Simulation summary

When the (100) surface of MgCe2Cu2 in P4/mbm (3.9 Å film) is calculated with PBEsol (remark: doubtful), the DOS within ~0.2 eV of EF is 3.731 states/eV per atom. When a (100)-oriented Ir2 Sn1 U2 surface in P4/mbm, No. 127 (7.6 Å film) is calculated with rVV10, the DOS within ~0.2 eV of EF is 2.017 states/eV per atom, the spin polarization P close to the Fermi level is 63.15 % and the largest on-site spin moment is 2.047 μB. We ran r²SCAN on Al1 Cu1 Ni1 in I4mm, No. 107 and found that its DOS within ~0.2 eV of EF is 0.427 states/eV per atom and its mean Fermi velocity ⟨vF⟩ is 6.727 10⁵ m/s. We ran PBEsol on a (001)-oriented Co1 Sn4 surface in I4₁/acd, No. 142 (11.5 Å film) (remark: doubtful) and found that its DOS within ~0.2 eV of EF is 0.580 states/eV per atom. When a (110)-oriented Co2 Ga3 Ni1 surface in P4/mmm, No. 123 (5.9 Å film) is calculated with HSE06, the DOS within ~0.2 eV of EF is 0.342 states/eV per atom. When a (10-10)-oriented Ga1 In1 Ni4 Zr2 surface in P-3m1, No. 164 (3.6 Å film) is calculated with PBEsol, the DOS within ~0.2 eV of EF is 1.055 states/eV per atom. When a (001)-oriented Hf1 Nb1 Sn1 surface in I4/mmm, No. 139 (22.7 Å film) is calculated with HSE06, the DOS within ~0.2 eV of EF is 0.303 states/eV per atom. We ran AM05 on a (11-20)-oriented Al1 As1 C2 Nb4 surface in P-6m2, No. 187 (8.0 Å film) and found that its DOS within ~0.2 eV of EF is 0.694 states/eV per atom.